DFT results

HSE06@PBE predicts that KMgAs [P4/nmm, no. 129] has a calculated min. direct gap of 2.007 eV.
B3PW91 gives GaBP2 [P-4m2, no. 115] (under biaxial strain of -1.5% in the (001) plane, other dimensions fixed) a calculated min. direct gap of 1.901 eV.
GGA-PBEsol predicts that Be2C [Fm-3m] (+0.8% uniaxial strain along [111]) has a polycrystalline P-wave velocity of 14.43 km/s, a polycrystalline transverse sound velocity of 9.738 km/s and a θD^el of 1678 K.
HSE gives antifluorite Rb2S [Fm-3m] a calculated min. direct gap of 3.429 eV.